DFT results

According to PBEsol on HSE06 geometries, V<sub>Si</sub> in β-Si<sub>3</sub>N<sub>4</sub> (charge -3, spin 1/2, about Cs symmetry, nucleus: N with 2 Si at 1.62 Å, 3.04 Å from the atom with the most spin, mean of 2 alike) has an isotropic ¹⁴N hyperfine coupling a of 5.82 MHz, an axial ¹⁴N hyperfine coupling b (A∥ = a + 2b) of 2.06 MHz, a quadrupole coupling eQVzz/h of ¹⁴N of 0.75 MHz and a net spin on the atom (in its Voronoi cell) of 0.043 electrons.
According to RPBE, a single Cu adatom on Co(0001) with 0.25 ML Mo substituted into the top layer (remark: the added element's arrangement is assumed) has a distance to the nearest Co atom (at the easiest hop's saddle) of 2.33 Å, a height above the clean surface's outermost atom (at the easiest hop's saddle) of 2.00 Å, a Bader charge (at the easiest hop's saddle) of 0.00 e and a magnitude of its Hirshfeld spin moment (at the easiest hop's saddle) of 0.01 μB.
At the rev-vdW-DF2 level, NH<sub>3</sub>* on Si-terminated PtSi(011) (setting with b < a < c) (remark: this method missed its lab check) shows an adsorption energy (negative if bound) of -1.19 eV.
According to r2SCAN+rVV10, one Sr atom on free-standing pristine graphene (where it lands) (remark: the spin state depends on the k-mesh) has a Hirshfeld moment of Sr of 0.88 μB and a net spin moment of 1.54 μB.
According to ωB97M-V without VV10//ωB97X-D3(BJ), gaseous WF5 (name: tungsten pentafluoride) (remark: not checked against measurements) has a mean static electronic polarizability of 6.20 Å³.
According to rev-vdW-DF2 on r2SCAN+rVV10 geometries, one Rh atom adsorbed on 2% biaxially tensile-strained free-standing pristine monolayer h-BN (remark: not checked against measurements) has a barrier to pass through the sheet from where it lands of 5.53 eV.
At the optB86b-vdW on r2SCAN geometries level, solute Li atoms in Ir in Fm-3m (remark: the same calculation in r2SCAN missed its lab check on differences between solutes) shows an equilibrium activation energy of diffusion by vacancies, from its most stable site of 4.13 eV.
At the HSE06-D3(BJ)//r2SCAN+rVV10 with a ωB97M-V cluster correction level, the etch step (*O)3SiBr + H2O(g) → (*O)3Si(OH) + HBr(g) (H2O replacing Br) on α-cristobalite SiO<sub>2</sub>(101) slab terminated by 4.9 single Si–OH groups per nm² of surface (simulation box with 1.63 nm² in-plane area) (remark: not checked against measurements) shows an adsorption energy before reaction (negative if bound) of -0.60 eV, a reaction energy (from the separated reactants to the separated products) of -0.20 eV, a reaction energy (from the separated reactants to the adsorbed products, before desorption) of -0.54 eV and a desorption energy of the gaseous product of 0.34 eV.
At the DFT-r2SCAN level, V<sub>Si</sub> in Pd<sub>2</sub>Si in P-62m (remark: this method missed its lab check on diffusion in compounds; the crystal distorts easily, so it may depend on the cell) shows an effective formation energy (stoichiometric crystal at 300 °C) of 1.45 eV.
According to DFT-PBEsol, substitutional Fe on the W site at the 1/2⟨111⟩ screw dislocation in W in Im-3m (b = 1/2⟨111⟩, line direction ⟨111⟩, defect spacing of 8.2 Å along the line) (remark: the same calculation in r2SCAN missed its lab check) has a binding energy to the dislocation (positive if they attract) of 0.58 eV.
At the CCSD(T)//ωB97X-D3(BJ) level, the gas-phase dissociation InMe2Cl → InMe2 + Cl (remark: not checked against measurements) shows a bond dissociation energy at 0 K of 4.32 eV.
According to r2SCAN+rVV10, MeNH2 adsorbed on bare Cu(111) (coverage 1.14 per nm², intact) has a deformation energy of the surface of 0.08 eV, a deformation energy of the adsorbate of 0.01 eV, an interaction energy of the deformed adsorbate and surface of -1.08 eV and a nonlocal dispersion term of the adsorption energy of -0.24 eV.